Relaxed structures from a DFT study of an adlayer of atomic O on Al-terminated Ni2Al3(10-11)

They can include metastable forms and reference structures, such as a clean host or a free molecule. Learned potentials proposed many of the starting structures, and made any amorphous part.

A slab (Al60Ni30O5), relaxed in rev-vdW-DF2 with the first 50 atoms held:
95
Lattice="11.7163 0 0 -5.5533 10.3166 0 0 0 22.5" pbc="T T F"
Al 5.361 1.13 6
Al 1.908 3.193 6
Al -1.546 5.256 6
Al 6.716 7.32 6
Al 3.262 9.383 6
Al 2.685 0.572 6.107
Al 8.154 1.882 6.054
Al -0.769 2.635 6.107
Al 4.7 3.946 6.054
Al 7.493 4.698 6.107
Al 1.246 6.009 6.054
Al 4.039 6.762 6.107
Al -2.208 8.072 6.054
Al 0.585 8.825 6.107
Al 6.055 10.136 6.054
Ni 9.837 0.777 7.418
Ni 6.383 2.841 7.418
Ni 2.929 4.904 7.418
Ni -0.524 6.967 7.418
Ni -3.978 9.031 7.418
Ni 7.162 0.221 7.528
Ni 3.708 2.284 7.528
Ni 0.254 4.348 7.528
Ni -3.2 6.411 7.528
Ni 5.063 8.474 7.528
Al 2.598 0.427 8.839
Al -0.856 2.49 8.839
Al 7.407 4.553 8.839
Al 3.953 6.617 8.839
Al 0.499 8.68 8.839
Al 5.391 1.179 8.892
Al 8.184 1.932 8.946
Al 1.937 3.243 8.892
Al 4.73 3.995 8.946
Al -1.517 5.306 8.892
Al 1.276 6.059 8.946
Al 6.746 7.369 8.892
Al -2.178 8.122 8.946
Al 3.292 9.433 8.892
Al 6.085 10.185 8.946
Ni 7.074 0.074 10.257
Ni 3.62 2.138 10.257
Ni 0.166 4.201 10.257
Ni -3.287 6.264 10.257
Ni 4.975 8.328 10.257
Ni 0.945 1.582 10.366
Ni 9.207 3.645 10.366
Ni 5.753 5.708 10.366
Ni 2.299 7.771 10.366
Ni -1.155 9.835 10.366
Al 1.221 5.919 11.647
Al 5.97 10.074 11.623
Al 2.599 0.452 11.705
Al 5.447 1.222 11.711
Al 8.106 1.835 11.654
Al -0.883 2.497 11.691
Al 4.66 3.854 11.694
Al -1.463 5.352 11.748
Al 3.949 6.613 11.671
Al 6.767 7.445 11.692
Al -2.252 7.972 11.686
Al 0.499 8.662 11.68
Al 1.966 3.282 11.778
Al 7.483 4.606 11.82
Al 3.3 9.487 11.771
Ni 0.815 1.4 13.109
Ni 5.733 5.605 13.101
Ni 2.188 7.585 13.183
Ni -3.962 9.06 13.214
Ni -1.25 9.748 13.159
Ni 9.875 0.9 13.289
Ni 6.341 2.896 13.25
Ni 3.035 5.006 13.314
Ni -0.445 7.037 13.313
Ni 9.065 3.476 13.385
Al 4.884 1.432 14.328
Al 7.104 7.061 14.307
Al 7.869 1.509 14.411
Al -0.622 2.762 14.409
Al 2.132 3.079 14.447
Al -1.915 5.472 14.404
Al 1.013 5.605 14.424
Al 4.172 6.91 14.363
Al 0.622 8.998 14.384
Al 3.255 9.377 14.438
Al 5.864 9.777 14.39
Al 2.427 0.413 14.52
Al -2.147 8.133 14.562
Al 4.749 4.202 14.723
Al 7.329 4.255 14.927
O 0.622 3.92 15.183
O -3.06 6.696 15.248
O 4.706 8.491 15.18
O 1.778 10.206 15.201
O 3.299 1.832 15.265

A slab (Al60Ni30O8), relaxed in rev-vdW-DF2 with the first 50 atoms held:
98
Lattice="11.7163 0 0 -5.5533 10.3166 0 0 0 22.5" pbc="T T F"
Al 5.361 1.13 6
Al 1.908 3.193 6
Al -1.546 5.256 6
Al 6.716 7.32 6
Al 3.262 9.383 6
Al 2.685 0.572 6.107
Al 8.154 1.882 6.054
Al -0.769 2.635 6.107
Al 4.7 3.946 6.054
Al 7.493 4.698 6.107
Al 1.246 6.009 6.054
Al 4.039 6.762 6.107
Al -2.208 8.072 6.054
Al 0.585 8.825 6.107
Al 6.055 10.136 6.054
Ni 9.837 0.777 7.418
Ni 6.383 2.841 7.418
Ni 2.929 4.904 7.418
Ni -0.524 6.967 7.418
Ni -3.978 9.031 7.418
Ni 7.162 0.221 7.528
Ni 3.708 2.284 7.528
Ni 0.254 4.348 7.528
Ni -3.2 6.411 7.528
Ni 5.063 8.474 7.528
Al 2.598 0.427 8.839
Al -0.856 2.49 8.839
Al 7.407 4.553 8.839
Al 3.953 6.617 8.839
Al 0.499 8.68 8.839
Al 5.391 1.179 8.892
Al 8.184 1.932 8.946
Al 1.937 3.243 8.892
Al 4.73 3.995 8.946
Al -1.517 5.306 8.892
Al 1.276 6.059 8.946
Al 6.746 7.369 8.892
Al -2.178 8.122 8.946
Al 3.292 9.433 8.892
Al 6.085 10.185 8.946
Ni 7.074 0.074 10.257
Ni 3.62 2.138 10.257
Ni 0.166 4.201 10.257
Ni -3.287 6.264 10.257
Ni 4.975 8.328 10.257
Ni 0.945 1.582 10.366
Ni 9.207 3.645 10.366
Ni 5.753 5.708 10.366
Ni 2.299 7.771 10.366
Ni -1.155 9.835 10.366
Al 3.909 6.614 11.636
Al 6.003 10.071 11.64
Al 5.473 1.258 11.697
Al 8.091 1.817 11.729
Al -0.838 2.467 11.67
Al 4.662 3.851 11.699
Al -1.453 5.354 11.743
Al 1.214 5.92 11.673
Al 6.764 7.472 11.685
Al -2.26 7.976 11.724
Al 0.487 8.651 11.678
Al 2.611 0.469 11.775
Al 1.961 3.285 11.787
Al 7.471 4.626 11.827
Al 3.317 9.492 11.769
Ni 5.647 5.68 12.973
Ni 9.21 3.488 13.09
Ni -1.201 9.769 13.066
Ni 0.851 1.346 13.233
Ni 2.17 7.627 13.174
Ni -3.905 9.035 13.24
Ni 9.895 0.93 13.279
Ni 6.409 2.996 13.268
Ni 3.042 5.032 13.31
Ni -0.511 7.096 13.459
Al 4.913 1.499 14.249
Al -1.988 5.441 14.335
Al 7.16 6.931 14.258
Al 4.2 6.978 14.302
Al 0.657 9.127 14.347
Al -0.641 2.836 14.385
Al 2.132 3.104 14.43
Al 3.256 9.461 14.422
Al 5.884 9.759 14.386
Al 1.05 5.638 14.452
Al 7.978 1.718 14.741
Al 4.82 4.268 14.708
Al -2.072 8.314 14.799
Al 2.482 0.36 14.878
O 3.37 1.949 15.185
O 0.619 3.963 15.168
O 4.69 8.539 15.151
O 1.811 10.279 15.19
O 8.185 5.767 15.283
Al 7.286 4.201 15.66
O -2.53 9.463 16.031
O 8.191 2.803 16.098
O 5.677 4.57 16.187

A slab (Al60Ni30O8), relaxed in rev-vdW-DF2 with the first 50 atoms held:
98
Lattice="11.7163 0 0 -5.5533 10.3166 0 0 0 22.5" pbc="T T F"
Al 5.361 1.13 6
Al 1.908 3.193 6
Al -1.546 5.256 6
Al 6.716 7.32 6
Al 3.262 9.383 6
Al 2.685 0.572 6.107
Al 8.154 1.882 6.054
Al -0.769 2.635 6.107
Al 4.7 3.946 6.054
Al 7.493 4.698 6.107
Al 1.246 6.009 6.054
Al 4.039 6.762 6.107
Al -2.208 8.072 6.054
Al 0.585 8.825 6.107
Al 6.055 10.136 6.054
Ni 9.837 0.777 7.418
Ni 6.383 2.841 7.418
Ni 2.929 4.904 7.418
Ni -0.524 6.967 7.418
Ni -3.978 9.031 7.418
Ni 7.162 0.221 7.528
Ni 3.708 2.284 7.528
Ni 0.254 4.348 7.528
Ni -3.2 6.411 7.528
Ni 5.063 8.474 7.528
Al 2.598 0.427 8.839
Al -0.856 2.49 8.839
Al 7.407 4.553 8.839
Al 3.953 6.617 8.839
Al 0.499 8.68 8.839
Al 5.391 1.179 8.892
Al 8.184 1.932 8.946
Al 1.937 3.243 8.892
Al 4.73 3.995 8.946
Al -1.517 5.306 8.892
Al 1.276 6.059 8.946
Al 6.746 7.369 8.892
Al -2.178 8.122 8.946
Al 3.292 9.433 8.892
Al 6.085 10.185 8.946
Ni 7.074 0.074 10.257
Ni 3.62 2.138 10.257
Ni 0.166 4.201 10.257
Ni -3.287 6.264 10.257
Ni 4.975 8.328 10.257
Ni 0.945 1.582 10.366
Ni 9.207 3.645 10.366
Ni 5.753 5.708 10.366
Ni 2.299 7.771 10.366
Ni -1.155 9.835 10.366
Al 8.15 1.83 11.641
Al 6.006 10.058 11.636
Al 2.588 0.46 11.747
Al 5.498 1.227 11.683
Al -0.846 2.479 11.697
Al 1.977 3.303 11.681
Al 4.715 3.815 11.676
Al 1.182 5.924 11.705
Al 3.994 6.722 11.703
Al 6.759 7.431 11.675
Al -2.248 7.975 11.745
Al 0.473 8.67 11.686
Al 7.467 4.658 11.824
Al -1.462 5.351 11.772
Al 3.312 9.51 11.754
Ni 3.04 4.98 12.97
Ni 6.492 2.928 13.148
Ni 2.178 7.639 13.114
Ni -1.248 9.838 13.12
Ni 5.574 5.542 13.152
Ni -3.937 9.005 13.187
Ni 9.908 0.905 13.276
Ni 0.827 1.31 13.297
Ni 9.139 3.487 13.28
Ni -0.439 7.085 13.527
Al 4.871 1.641 14.203
Al 7.075 7.04 14.237
Al 2.087 3.034 14.266
Al 0.648 9.093 14.347
Al 7.871 1.567 14.398
Al -0.604 2.914 14.403
Al -1.951 5.501 14.398
Al 3.261 9.409 14.406
Al 5.854 9.693 14.376
Al 4.055 6.892 14.463
Al 1.39 5.729 14.626
Al 2.406 0.253 14.762
Al -2.03 8.309 14.835
Al 7.096 4.414 14.906
O 3.666 2.716 15.142
O 0.76 4.021 15.091
O 8.163 5.911 15.196
O 4.663 8.501 15.181
O 1.81 10.248 15.172
Al 4.447 4.379 15.26
O 3.129 5.656 15.538
O -2.53 9.513 16.025
O 5.906 4.307 16.177

A slab (Al60Ni30O8), relaxed in rev-vdW-DF2 with the first 50 atoms held:
98
Lattice="11.7163 0 0 -5.5533 10.3166 0 0 0 22.5" pbc="T T F"
Al 5.361 1.13 6
Al 1.908 3.193 6
Al -1.546 5.256 6
Al 6.716 7.32 6
Al 3.262 9.383 6
Al 2.685 0.572 6.107
Al 8.154 1.882 6.054
Al -0.769 2.635 6.107
Al 4.7 3.946 6.054
Al 7.493 4.698 6.107
Al 1.246 6.009 6.054
Al 4.039 6.762 6.107
Al -2.208 8.072 6.054
Al 0.585 8.825 6.107
Al 6.055 10.136 6.054
Ni 9.837 0.777 7.418
Ni 6.383 2.841 7.418
Ni 2.929 4.904 7.418
Ni -0.524 6.967 7.418
Ni -3.978 9.031 7.418
Ni 7.162 0.221 7.528
Ni 3.708 2.284 7.528
Ni 0.254 4.348 7.528
Ni -3.2 6.411 7.528
Ni 5.063 8.474 7.528
Al 2.598 0.427 8.839
Al -0.856 2.49 8.839
Al 7.407 4.553 8.839
Al 3.953 6.617 8.839
Al 0.499 8.68 8.839
Al 5.391 1.179 8.892
Al 8.184 1.932 8.946
Al 1.937 3.243 8.892
Al 4.73 3.995 8.946
Al -1.517 5.306 8.892
Al 1.276 6.059 8.946
Al 6.746 7.369 8.892
Al -2.178 8.122 8.946
Al 3.292 9.433 8.892
Al 6.085 10.185 8.946
Ni 7.074 0.074 10.257
Ni 3.62 2.138 10.257
Ni 0.166 4.201 10.257
Ni -3.287 6.264 10.257
Ni 4.975 8.328 10.257
Ni 0.945 1.582 10.366
Ni 9.207 3.645 10.366
Ni 5.753 5.708 10.366
Ni 2.299 7.771 10.366
Ni -1.155 9.835 10.366
Al 3.896 6.613 11.647
Al 5.974 10.071 11.638
Al 2.586 0.419 11.702
Al 5.465 1.263 11.706
Al 8.089 1.808 11.726
Al -0.855 2.481 11.651
Al 4.671 3.851 11.706
Al -1.453 5.339 11.712
Al 1.207 5.937 11.657
Al 6.783 7.47 11.723
Al -2.224 7.959 11.716
Al 1.973 3.295 11.78
Al 7.471 4.63 11.829
Al 0.526 8.717 11.778
Al 3.313 9.479 11.774
Ni 5.645 5.685 12.981
Ni 0.833 1.396 13.122
Ni 9.195 3.473 13.083
Ni -1.218 9.803 13.056
Ni 2.131 7.612 13.248
Ni 9.909 0.92 13.266
Ni 6.435 3.003 13.284
Ni 3.055 5.022 13.323
Ni -0.494 7.009 13.258
Ni -3.839 8.938 13.433
Al 4.987 1.5 14.289
Al -1.972 5.425 14.295
Al 7.164 6.865 14.322
Al 4.192 6.99 14.309
Al -0.653 2.825 14.375
Al 1.023 5.628 14.434
Al 3.229 9.454 14.412
Al 5.889 9.774 14.392
Al 2.537 0.49 14.454
Al 2.149 3.126 14.451
Al 4.852 4.283 14.724
Al 0.571 9.061 14.726
Al 8.013 1.705 14.757
Al -1.912 8.245 14.787
O 4.693 8.556 15.141
O 3.382 1.916 15.203
O 0.613 3.94 15.162
O 1.844 10.3 15.228
O 8.226 5.725 15.307
Al 7.329 4.164 15.688
O -0.662 8.684 15.93
O 8.243 2.775 16.123
O 5.721 4.559 16.203

A slab (Al60Ni30O8), relaxed in rev-vdW-DF2 with the first 50 atoms held:
98
Lattice="11.7163 0 0 -5.5533 10.3166 0 0 0 22.5" pbc="T T F"
Al 5.361 1.13 6
Al 1.908 3.193 6
Al -1.546 5.256 6
Al 6.716 7.32 6
Al 3.262 9.383 6
Al 2.685 0.572 6.107
Al 8.154 1.882 6.054
Al -0.769 2.635 6.107
Al 4.7 3.946 6.054
Al 7.493 4.698 6.107
Al 1.246 6.009 6.054
Al 4.039 6.762 6.107
Al -2.208 8.072 6.054
Al 0.585 8.825 6.107
Al 6.055 10.136 6.054
Ni 9.837 0.777 7.418
Ni 6.383 2.841 7.418
Ni 2.929 4.904 7.418
Ni -0.524 6.967 7.418
Ni -3.978 9.031 7.418
Ni 7.162 0.221 7.528
Ni 3.708 2.284 7.528
Ni 0.254 4.348 7.528
Ni -3.2 6.411 7.528
Ni 5.063 8.474 7.528
Al 2.598 0.427 8.839
Al -0.856 2.49 8.839
Al 7.407 4.553 8.839
Al 3.953 6.617 8.839
Al 0.499 8.68 8.839
Al 5.391 1.179 8.892
Al 8.184 1.932 8.946
Al 1.937 3.243 8.892
Al 4.73 3.995 8.946
Al -1.517 5.306 8.892
Al 1.276 6.059 8.946
Al 6.746 7.369 8.892
Al -2.178 8.122 8.946
Al 3.292 9.433 8.892
Al 6.085 10.185 8.946
Ni 7.074 0.074 10.257
Ni 3.62 2.138 10.257
Ni 0.166 4.201 10.257
Ni -3.287 6.264 10.257
Ni 4.975 8.328 10.257
Ni 0.945 1.582 10.366
Ni 9.207 3.645 10.366
Ni 5.753 5.708 10.366
Ni 2.299 7.771 10.366
Ni -1.155 9.835 10.366
Al 7.349 4.51 11.596
Al 1.161 5.854 11.559
Al 8.08 1.724 11.699
Al 4.612 3.876 11.651
Al 4.034 6.656 11.744
Al 6.833 7.456 11.684
Al -2.207 8.018 11.703
Al 0.492 8.79 11.722
Al 5.954 10.082 11.694
Al 2.586 0.391 11.764
Al 5.39 1.25 11.809
Al -0.796 2.536 11.808
Al 1.972 3.256 11.824
Al -1.508 5.35 11.887
Al 3.298 9.439 11.923
Ni 2.117 7.493 12.821
Ni 9.053 3.53 12.892
Ni 5.683 5.488 13.101
Ni 9.842 0.867 13.181
Ni -0.427 7.11 13.167
Ni 6.427 2.966 13.311
Ni 3.029 5.068 13.326
Ni 0.783 1.343 13.354
Ni -3.838 9.058 13.442
Ni -1.08 9.655 13.553
Al 7.63 4.913 14.259
Al 1.071 5.81 14.309
Al 6.529 7.283 14.285
Al 4.457 3.561 14.446
Al 2.833 0.755 14.488
Al 5.925 1.008 14.526
Al 1.664 3.255 14.502
Al -2.327 7.495 14.46
Al 3.564 7.225 14.587
Al 0.841 8.545 14.559
Al 5.852 9.723 14.562
Al 8.339 2.332 14.723
Al -1.472 4.543 14.753
O 5.095 8.061 15.041
Al -0.808 1.812 15.141
O 3.18 2.425 15.231
O 0.321 4.415 15.191
O -2.731 5.833 15.213
Al 3.311 10.122 15.263
O 2.469 8.542 15.501
O 7.485 0.946 15.584
O 9.761 3.044 15.773
O 10.519 0.229 16.009

A slab (Al60Ni30O10), relaxed in rev-vdW-DF2 with the first 50 atoms held:
100
Lattice="11.7163 0 0 -5.5533 10.3166 0 0 0 22.5" pbc="T T F"
Al 5.361 1.13 6
Al 1.908 3.193 6
Al -1.546 5.256 6
Al 6.716 7.32 6
Al 3.262 9.383 6
Al 2.685 0.572 6.107
Al 8.154 1.882 6.054
Al -0.769 2.635 6.107
Al 4.7 3.946 6.054
Al 7.493 4.698 6.107
Al 1.246 6.009 6.054
Al 4.039 6.762 6.107
Al -2.208 8.072 6.054
Al 0.585 8.825 6.107
Al 6.055 10.136 6.054
Ni 9.837 0.777 7.418
Ni 6.383 2.841 7.418
Ni 2.929 4.904 7.418
Ni -0.524 6.967 7.418
Ni -3.978 9.031 7.418
Ni 7.162 0.221 7.528
Ni 3.708 2.284 7.528
Ni 0.254 4.348 7.528
Ni -3.2 6.411 7.528
Ni 5.063 8.474 7.528
Al 2.598 0.427 8.839
Al -0.856 2.49 8.839
Al 7.407 4.553 8.839
Al 3.953 6.617 8.839
Al 0.499 8.68 8.839
Al 5.391 1.179 8.892
Al 8.184 1.932 8.946
Al 1.937 3.243 8.892
Al 4.73 3.995 8.946
Al -1.517 5.306 8.892
Al 1.276 6.059 8.946
Al 6.746 7.369 8.892
Al -2.178 8.122 8.946
Al 3.292 9.433 8.892
Al 6.085 10.185 8.946
Ni 7.074 0.074 10.257
Ni 3.62 2.138 10.257
Ni 0.166 4.201 10.257
Ni -3.287 6.264 10.257
Ni 4.975 8.328 10.257
Ni 0.945 1.582 10.366
Ni 9.207 3.645 10.366
Ni 5.753 5.708 10.366
Ni 2.299 7.771 10.366
Ni -1.155 9.835 10.366
Al 4.632 3.855 11.634
Al 7.364 4.549 11.586
Al 1.174 5.81 11.59
Al 0.508 8.751 11.645
Al 8.15 1.746 11.735
Al -2.288 8.044 11.704
Al 5.967 10.057 11.654
Al 2.668 0.451 11.824
Al 5.452 1.225 11.835
Al -0.791 2.597 11.83
Al 1.987 3.236 11.817
Al -1.512 5.397 11.77
Al 3.983 6.647 11.755
Al 6.784 7.426 11.76
Al 3.289 9.427 11.996
Ni 2.058 7.435 12.914
Ni 9.081 3.657 12.951
Ni 5.656 5.499 13.035
Ni -0.451 7.152 12.983
Ni 0.826 1.355 13.084
Ni 6.486 2.978 13.22
Ni 9.943 0.901 13.259
Ni 3.013 5.059 13.43
Ni -3.838 9.148 13.433
Ni -1.131 9.589 13.456
Al 7.534 4.872 14.263
Al 4.533 3.57 14.427
Al 6.612 7.252 14.362
Al 0.938 8.788 14.439
Al 1.722 3.286 14.468
Al 0.873 5.946 14.471
Al 5.793 9.665 14.508
Al 5.788 1.128 14.619
Al -2.299 7.511 14.58
Al 2.684 0.747 14.726
Al 8.455 2.359 14.733
Al 3.529 7.316 14.655
Al -1.39 4.481 14.829
O 0.396 4.311 15.048
O -1.032 6.284 15.136
O 5.133 7.989 15.089
O 4.154 1.871 15.19
O 8.02 6.401 15.173
Al -0.472 1.765 15.441
Al 3.342 10.244 15.388
O 2.499 8.676 15.538
O 7.48 1.074 15.622
O 1.386 1.873 15.651
O 9.942 2.971 15.833
O 10.604 0.184 16.075

A slab (Al60Ni30O10), relaxed in rev-vdW-DF2 with the first 50 atoms held:
100
Lattice="11.7163 0 0 -5.5533 10.3166 0 0 0 22.5" pbc="T T F"
Al 5.361 1.13 6
Al 1.908 3.193 6
Al -1.546 5.256 6
Al 6.716 7.32 6
Al 3.262 9.383 6
Al 2.685 0.572 6.107
Al 8.154 1.882 6.054
Al -0.769 2.635 6.107
Al 4.7 3.946 6.054
Al 7.493 4.698 6.107
Al 1.246 6.009 6.054
Al 4.039 6.762 6.107
Al -2.208 8.072 6.054
Al 0.585 8.825 6.107
Al 6.055 10.136 6.054
Ni 9.837 0.777 7.418
Ni 6.383 2.841 7.418
Ni 2.929 4.904 7.418
Ni -0.524 6.967 7.418
Ni -3.978 9.031 7.418
Ni 7.162 0.221 7.528
Ni 3.708 2.284 7.528
Ni 0.254 4.348 7.528
Ni -3.2 6.411 7.528
Ni 5.063 8.474 7.528
Al 2.598 0.427 8.839
Al -0.856 2.49 8.839
Al 7.407 4.553 8.839
Al 3.953 6.617 8.839
Al 0.499 8.68 8.839
Al 5.391 1.179 8.892
Al 8.184 1.932 8.946
Al 1.937 3.243 8.892
Al 4.73 3.995 8.946
Al -1.517 5.306 8.892
Al 1.276 6.059 8.946
Al 6.746 7.369 8.892
Al -2.178 8.122 8.946
Al 3.292 9.433 8.892
Al 6.085 10.185 8.946
Ni 7.074 0.074 10.257
Ni 3.62 2.138 10.257
Ni 0.166 4.201 10.257
Ni -3.287 6.264 10.257
Ni 4.975 8.328 10.257
Ni 0.945 1.582 10.366
Ni 9.207 3.645 10.366
Ni 5.753 5.708 10.366
Ni 2.299 7.771 10.366
Ni -1.155 9.835 10.366
Al 8.097 1.817 11.647
Al 3.986 6.665 11.648
Al 6.015 10.012 11.566
Al 5.44 1.231 11.746
Al -0.891 2.518 11.738
Al 4.641 3.832 11.674
Al 1.161 5.923 11.692
Al 6.786 7.392 11.735
Al -2.219 8.04 11.662
Al 3.337 9.486 11.689
Al 2.676 0.461 11.776
Al 1.93 3.267 11.84
Al 7.457 4.613 11.785
Al -1.524 5.386 11.791
Al 0.524 8.761 11.834
Ni 0.776 1.345 12.927
Ni 3.004 5.033 13.007
Ni 5.619 5.529 13.08
Ni 2.241 7.551 13.143
Ni 6.39 2.948 13.172
Ni -0.451 7.064 13.206
Ni -3.934 9.067 13.196
Ni 9.822 0.823 13.292
Ni 9.007 3.385 13.272
Ni -1.391 9.729 13.595
Al 4.75 1.677 14.349
Al 3.051 9.401 14.275
Al 5.795 9.697 14.263
Al 7.681 1.533 14.415
Al 4.191 6.914 14.366
Al 6.76 7.232 14.352
Al -2.346 7.549 14.382
Al 2.049 3.328 14.643
Al -0.492 5.182 14.561
Al 2.208 0.404 14.7
Al -0.618 2.135 14.747
Al 7.432 4.668 14.75
Al 0.484 8.778 14.907
O -1.369 3.717 14.959
O 8.175 6.363 15.099
O 5.338 8.152 15.118
O 1.699 10.21 15.143
O 3.746 2.987 15.24
Al 4.764 4.506 15.279
O 1.112 4.745 15.333
O 1.173 1.884 15.396
Al 1.909 6.365 15.416
O 3.628 5.88 15.79
O 6.305 4.397 16.061
O 0.964 7.616 16.144

A slab (Al60Ni30O10), relaxed in rev-vdW-DF2 with the first 50 atoms held:
100
Lattice="11.7163 0 0 -5.5533 10.3166 0 0 0 22.5" pbc="T T F"
Al 5.361 1.13 6
Al 1.908 3.193 6
Al -1.546 5.256 6
Al 6.716 7.32 6
Al 3.262 9.383 6
Al 2.685 0.572 6.107
Al 8.154 1.882 6.054
Al -0.769 2.635 6.107
Al 4.7 3.946 6.054
Al 7.493 4.698 6.107
Al 1.246 6.009 6.054
Al 4.039 6.762 6.107
Al -2.208 8.072 6.054
Al 0.585 8.825 6.107
Al 6.055 10.136 6.054
Ni 9.837 0.777 7.418
Ni 6.383 2.841 7.418
Ni 2.929 4.904 7.418
Ni -0.524 6.967 7.418
Ni -3.978 9.031 7.418
Ni 7.162 0.221 7.528
Ni 3.708 2.284 7.528
Ni 0.254 4.348 7.528
Ni -3.2 6.411 7.528
Ni 5.063 8.474 7.528
Al 2.598 0.427 8.839
Al -0.856 2.49 8.839
Al 7.407 4.553 8.839
Al 3.953 6.617 8.839
Al 0.499 8.68 8.839
Al 5.391 1.179 8.892
Al 8.184 1.932 8.946
Al 1.937 3.243 8.892
Al 4.73 3.995 8.946
Al -1.517 5.306 8.892
Al 1.276 6.059 8.946
Al 6.746 7.369 8.892
Al -2.178 8.122 8.946
Al 3.292 9.433 8.892
Al 6.085 10.185 8.946
Ni 7.074 0.074 10.257
Ni 3.62 2.138 10.257
Ni 0.166 4.201 10.257
Ni -3.287 6.264 10.257
Ni 4.975 8.328 10.257
Ni 0.945 1.582 10.366
Ni 9.207 3.645 10.366
Ni 5.753 5.708 10.366
Ni 2.299 7.771 10.366
Ni -1.155 9.835 10.366
Al 4.644 3.843 11.626
Al 7.365 4.561 11.585
Al 1.174 5.83 11.604
Al 5.965 10.053 11.643
Al 8.137 1.751 11.731
Al 3.945 6.596 11.661
Al -2.282 8.042 11.708
Al 0.525 8.747 11.667
Al 2.659 0.448 11.824
Al 5.447 1.221 11.835
Al -0.79 2.607 11.833
Al 1.978 3.227 11.797
Al -1.505 5.405 11.772
Al 6.774 7.429 11.764
Al 3.301 9.406 12.015
Ni 9.083 3.668 12.948
Ni -0.429 7.154 13.004
Ni 2.109 7.423 12.994
Ni 0.8 1.34 13.083
Ni 5.613 5.534 13.07
Ni 9.919 0.905 13.228
Ni 6.474 3.003 13.195
Ni 2.982 4.939 13.312
Ni -3.865 9.148 13.429
Ni -1.148 9.607 13.435
Al 7.527 4.875 14.259
Al 3.949 6.866 14.349
Al 1.675 3.244 14.443
Al 4.51 3.551 14.398
Al 6.671 7.289 14.395
Al 0.933 5.954 14.484
Al 0.843 8.772 14.486
Al 5.693 9.639 14.477
Al 5.768 1.157 14.606
Al -2.284 7.523 14.573
Al 2.671 0.736 14.729
Al 8.481 2.382 14.728
Al -1.356 4.495 14.821
O 0.432 4.339 15.078
O -1.017 6.297 15.128
O 5.134 7.969 15.119
O 4.13 1.882 15.191
O 8.046 6.388 15.175
Al -0.494 1.727 15.44
Al 3.191 10.192 15.408
O 7.443 1.177 15.594
O 2.176 8.807 15.65
O 1.359 1.847 15.66
O 9.963 2.977 15.815
O 10.485 0.168 16.025

A slab (Al60Ni30O10), relaxed in rev-vdW-DF2 with the first 50 atoms held:
100
Lattice="11.7163 0 0 -5.5533 10.3166 0 0 0 22.5" pbc="T T F"
Al 5.361 1.13 6
Al 1.908 3.193 6
Al -1.546 5.256 6
Al 6.716 7.32 6
Al 3.262 9.383 6
Al 2.685 0.572 6.107
Al 8.154 1.882 6.054
Al -0.769 2.635 6.107
Al 4.7 3.946 6.054
Al 7.493 4.698 6.107
Al 1.246 6.009 6.054
Al 4.039 6.762 6.107
Al -2.208 8.072 6.054
Al 0.585 8.825 6.107
Al 6.055 10.136 6.054
Ni 9.837 0.777 7.418
Ni 6.383 2.841 7.418
Ni 2.929 4.904 7.418
Ni -0.524 6.967 7.418
Ni -3.978 9.031 7.418
Ni 7.162 0.221 7.528
Ni 3.708 2.284 7.528
Ni 0.254 4.348 7.528
Ni -3.2 6.411 7.528
Ni 5.063 8.474 7.528
Al 2.598 0.427 8.839
Al -0.856 2.49 8.839
Al 7.407 4.553 8.839
Al 3.953 6.617 8.839
Al 0.499 8.68 8.839
Al 5.391 1.179 8.892
Al 8.184 1.932 8.946
Al 1.937 3.243 8.892
Al 4.73 3.995 8.946
Al -1.517 5.306 8.892
Al 1.276 6.059 8.946
Al 6.746 7.369 8.892
Al -2.178 8.122 8.946
Al 3.292 9.433 8.892
Al 6.085 10.185 8.946
Ni 7.074 0.074 10.257
Ni 3.62 2.138 10.257
Ni 0.166 4.201 10.257
Ni -3.287 6.264 10.257
Ni 4.975 8.328 10.257
Ni 0.945 1.582 10.366
Ni 9.207 3.645 10.366
Ni 5.753 5.708 10.366
Ni 2.299 7.771 10.366
Ni -1.155 9.835 10.366
Al 8.055 1.777 11.633
Al 3.944 6.627 11.62
Al -0.903 2.471 11.695
Al 4.654 3.838 11.685
Al 6.832 7.476 11.661
Al -2.163 7.97 11.658
Al 3.324 9.486 11.732
Al 5.98 10.027 11.687
Al 2.696 0.551 11.77
Al 5.436 1.218 11.8
Al 1.968 3.309 11.77
Al 7.455 4.601 11.777
Al -1.491 5.294 11.846
Al 1.173 5.927 11.754
Al 0.556 8.723 11.85
Ni 5.709 5.678 12.91
Ni 0.791 1.348 12.993
Ni 9.009 3.375 13.041
Ni 3.035 4.999 13.094
Ni -3.825 9.153 13.053
Ni -0.477 7.003 13.267
Ni 2.324 7.56 13.253
Ni 9.847 0.894 13.377
Ni 6.319 3.062 13.375
Ni -1.234 9.773 13.355
Al 4.427 7.06 14.295
Al 6.943 7.229 14.258
Al 4.787 1.627 14.363
Al 7.721 1.565 14.44
Al -2.496 5.192 14.424
Al 3.165 9.473 14.351
O 0.626 2.612 14.549
Al -2.224 7.952 14.452
Al -1.088 2.898 14.65
Al 2.135 3.481 14.724
Al 4.859 4.54 14.721
Al 5.958 9.974 14.743
Al 2.353 0.445 14.806
Al 0.603 8.709 14.775
O 5.607 8.208 15.046
O 3.203 2.022 15.199
O -3.332 6.627 15.155
O 1.714 10.183 15.19
Al -0.042 5.806 15.355
Al 2.395 6.341 15.53
O -1.279 4.503 15.623
O 1.465 4.843 15.759
O 4.12 5.937 15.8
O 1.07 0.017 15.887
O 0.92 7.315 16.029
